Simulation summary

With DFT (PBE), we obtain for ordered Sr2.5Ca0.5NbO4 (I4/mmm) (remark: doubtful: it includes the strain energy of another functional's geometry) a mixing energy relative to Ca3NbO4 and Sr3NbO4 in the Pm-3m structure of 11.61 meV/atom.